DFT results

- low-density a-InGaZnO4 model with ρ = 4.75 g·cm⁻³, Ga atom (neighbours O at 1.79, 1.83, 1.89 and 1.94 Å; nearest metal Zn at 2.89 Å; 6.19 Å from the defect) at an O vacancy holding one H (charge 0; as H on metal; the missing O was bonded to 1 Ga and 2 Zn; nearest metals Ga at 1.7 Å, Zn at 2.8 Å, Zn at 2.8 Å, In at 3.0 Å and In at 3.6 Å): HSE06 on r2SCAN geometries (remark: not checked against measurements; a learned potential made the glass; this method's Ga and In couplings were 30 to 70% too small in two measured radicals; the isotropic part lacks core polarization; this form is never the stable one in HSE06) isotropic ⁶⁹Ga hyperfine interaction A_iso 82.1 MHz, smallest-magnitude ⁶⁹Ga A-tensor principal value 78.9 MHz, principal ⁶⁹Ga HFCC (middle in magnitude) 79.7 MHz, ⁶⁹Ga hyperfine tensor eigenvalue of greatest magnitude 87.5 MHz
- amorphous mixed oxide of indium, gallium and zinc in the atomic proportions 1:1:2, Ga atom (neighbours O at 1.85, 1.86, 1.87 and 1.92 Å; nearest metal Zn at 2.81 Å; 4.06 Å from the defect) at an O vacancy with one H 4.3 Å away (charge 0; as H on metal; the missing O was bonded to 2 In and 2 Zn; the metals nearest to the vacant site are Zn at 1.9 Å, In at 2.1 Å, Zn at 2.2 Å, Zn at 2.6 Å and Zn at 3.2 Å): HSE06 on r2SCAN geometries (remark: not checked against measurements; a learned potential made the glass; it may ionize in a larger cell; this method's Ga and In couplings were 30 to 70% too small in two measured radicals; the isotropic part lacks core polarization; this form is never the stable one in HSE06) isotropic ⁶⁹Ga hyperfine interaction A_iso 117 MHz, smallest-magnitude ⁶⁹Ga A-tensor principal value 114 MHz, principal ⁶⁹Ga HFCC (middle in magnitude) 114 MHz, ⁶⁹Ga hyperfine tensor eigenvalue of greatest magnitude 125 MHz
- a-Ga2O3, metal with the most spin at an O vacancy (charge +1): LAK on r2SCAN geometries (remark: not checked against measurements; a learned potential made the glass; the isotropic part lacks core polarization; such forms are almost never the stable ones; some sites may ionize in a larger cell; some sites aren't minima in HSE06) mean signed A_iso of ⁶⁹Ga over 36 sites where that is Ga 2725 MHz, minimum isotropic ⁶⁹Ga HFC over 36 sites where that is Ga 949 MHz, maximum isotropic hyperfine coupling constant of ⁶⁹Ga over 36 sites where that is Ga 5475 MHz, 1σ spread of ⁶⁹Ga A_iso over 36 sites where that metal is Ga 1101 MHz, isotropic ⁶⁹Ga hyperfine coupling (mean over the 9 sites where it's bonded to 4 O) 1898 MHz
- amorphous In-Ga oxide (In:Ga = 1:2), Ga atom (neighbours O at 1.80, 1.93 and 1.97 Å; nearest metal Ga at 2.90 Å; 1.71 Å from the defect) with the most spin in its sphere at an O vacancy with one H 2.4 Å away (charge 0; as H on metal; the missing O was bonded to 2 In and 1 Ga; the metals nearest to the vacant site are Ga at 1.7 Å, In at 2.0 Å, In at 2.6 Å, In at 3.1 Å and Ga at 3.5 Å): HSE06 on r2SCAN geometries (remark: not checked against measurements; a learned potential made the glass; this method's Ga and In couplings were 30 to 70% too small in two measured radicals; the isotropic part lacks core polarization; this form is never the stable one in HSE06) isotropic ⁶⁹Ga hyperfine interaction A_iso 3329 MHz, smallest-magnitude ⁶⁹Ga A-tensor principal value 3251 MHz, principal ⁶⁹Ga HFCC (middle in magnitude) 3253 MHz, ⁶⁹Ga hyperfine tensor eigenvalue of greatest magnitude 3484 MHz